Computed values

formula & symmetry & method & result \\
\hline
Pd$_2$AgTl & P4/mmm, no. 123 & DFT (r2SCAN) & average Bader charge of Pd -0.22 e; average Bader charge of Ag 0.07 e; average Bader charge of Tl 0.37 e \\
Li$_7$N$_2$Br & Cmmm, no. 65 & DFT (r2SCAN) & average Bader charge of Li 0.86 e; average Bader charge of N -2.49 e; average Bader charge of Br -1.03 e \\
BaMgAl$_2$Sn & Imm2, no. 44 & DFT (r2SCAN) & average Bader charge of Ba 1.20 e; average Bader charge of Mg 1.42 e; average Bader charge of Al -0.35 e; average Bader charge of Sn -1.90 e \\
Co$_5$MnO$_{12}$ & C2/m, no. 12 & r2SCAN+U+rVV10 & average Bader charge of Co 1.68 e; average Bader charge of Mn 2.00 e; average Bader charge of O -0.87 e \\
tin sesquiselenide & Pnma, no. 62 & r2SCAN+rVV10 & average Bader charge of Sn 1.12 e; average Bader charge of Se -0.75 e \\
BaPt$_3$Ga$_4$ & P4/mmm, no. 123 & DFT (r2SCAN) & average Bader charge of Ba 1.31 e; average Bader charge of Pt -1.26 e; average Bader charge of Ga 0.61 e \\
Ta4Nb3V & P4/mmm & DFT (r2SCAN) & average Bader charge of Ta -0.14 e; average Bader charge of Nb 0.09 e; average Bader charge of V 0.28 e \\
Ca$_2$CoNbO$_6$ & P2$_1$/m, no. 11 & r2SCAN+U & average Bader charge of Ca 1.61 e; average Bader charge of Co 1.74 e; average Bader charge of Nb 2.83 e; average Bader charge of O -1.30 e \\
YPd$_5$Ga & P4/mmm, no. 123 & DFT (r2SCAN) & average Bader charge of Y 1.74 e; average Bader charge of Pd -0.47 e; average Bader charge of Ga 0.63 e \\
RbNTeO3F4 & P-1 & DFT (r2SCAN) & average Bader charge of Rb 0.94 e; average Bader charge of N 0.90 e; average Bader charge of Te 2.73 e; average Bader charge of O -0.56 e; average Bader charge of F -0.72 e \\
C$_4$N$_5$S$_3$ & P$\bar{1}$, no. 2 & r2SCAN+rVV10 & average Bader charge of C 0.79 e; average Bader charge of N -1.30 e; average Bader charge of S 1.12 e \\
La$_2$CoGeO$_6$ & R$\bar{3}$, no. 148 & r2SCAN+U & average Bader charge of La 2.16 e; average Bader charge of Co 1.40 e; average Bader charge of Ge 2.51 e; average Bader charge of O -1.37 e \\
CsKEu2Bi2 & P4mm & r2SCAN+rVV10 & average Bader charge of Cs 0.66 e; average Bader charge of K 0.77 e; average Bader charge of Eu 1.18 e; average Bader charge of Bi -1.89 e \\
Y2Fe2Al2C & C2/m & DFT (r2SCAN) & average Bader charge of Y 1.65 e; average Bader charge of Fe -0.59 e; average Bader charge of Al -0.20 e; average Bader charge of C -1.73 e \\
MnPt4 & I4/m & DFT (r2SCAN) & average Bader charge of Mn 1.11 e; average Bader charge of Pt -0.28 e \\
CsRb$_2$AsCl$_6$ & P2$_1$/c, no. 14 & r2SCAN+rVV10 & average Bader charge of Cs 0.87 e; average Bader charge of Rb 0.87 e; average Bader charge of As 1.38 e; average Bader charge of Cl -0.66 e \\
FeIr$_6$Zn & P4/mmm, no. 123 & DFT (r2SCAN) & average Bader charge of Fe 0.93 e; average Bader charge of Ir -0.28 e; average Bader charge of Zn 0.74 e \\
LaAuGa & Pnma, no. 62 & DFT (r2SCAN) & average Bader charge of La 1.56 e; average Bader charge of Au -1.37 e; average Bader charge of Ga -0.18 e \\
Sr$_2$Ir$_3$CuGa$_4$ & P$\bar{4}$m2, no. 115 & DFT (r2SCAN) & average Bader charge of Sr 1.41 e; average Bader charge of Ir -1.36 e; average Bader charge of Cu -0.15 e; average Bader charge of Ga 0.36 e \\
ordered Mg$_{0.2}$Hg$_{0.8}$Te & P3m1, no. 156 & r2SCAN+rVV10 & average Bader charge of Mg 1.60 e; average Bader charge of Hg 0.18 e; average Bader charge of Te -0.46 e \\
RbMgAlCl$_6$ & P$\bar{3}$1c, no. 163 & r2SCAN+rVV10 & average Bader charge of Rb 0.89 e; average Bader charge of Mg 1.74 e; average Bader charge of Al 2.48 e; average Bader charge of Cl -0.85 e \\
delta-germanium disulfide & - & r2SCAN+rVV10 & average Bader charge of Ge 1.41 e; average Bader charge of S -0.71 e \\
Li$_2$CaMg$_2$Si$_2$ & R$\bar{3}$m, no. 166 & DFT (r2SCAN) & average Bader charge of Li 0.84 e; average Bader charge of Ca 1.38 e; average Bader charge of Mg 1.50 e; average Bader charge of Si -3.03 e \\
MgHf$_4$Ru$_5$ & P4/mmm, no. 123 & DFT (r2SCAN) & average Bader charge of Mg 1.57 e; average Bader charge of Hf 1.56 e; average Bader charge of Ru -1.56 e \\